With r2SCAN+rVV10, we obtain for I4/mmm K2HgO2(001) on P63/mmc WSe2(0001) a work of separation of 0.267 J/m², a shortest distance across of 3.44 Å and an interface dipole of -0.708 eV. With r2SCAN+rVV10, we obtain for Cu2MgSiSe4 (010) (Pmn21) with a WSi2 (001) (I4/mmm) overlayer (remark: this method failed a lab check: work of separation) a work of separation of 1.03 J/m².